Sc4AuAg2In [R-3m, rhombohedral] by DFT-r2SCAN → electronic density of states near the Fermi level (within about 0.4 eV) 0.745 states/eV per atom
CoPdNi2 [I-4m2, tetragonal], point defect O_i⁰, 32-atom simulation cell by r2SCAN+rVV10 → electronic density of states near the Fermi level (within about 0.4 eV) 1.015 states/eV per atom, spin polarisation in the vicinity of the Fermi level -72.97 %, largest atomic spin magnetic moment 2.103 μ_B
WMo5N3 [P3m1] by r2SCAN+SOC → electronic density of states near the Fermi level (within about 0.4 eV) 0.552 states/eV per atom
ordered Hf0.5Ti0.5Ge2 [C2/m, monoclinic], point defect Ta_Ti, site fraction 1/6 by DFT-PBEsol → electronic density of states near the Fermi level (within about 0.4 eV) 0.538 states/eV per atom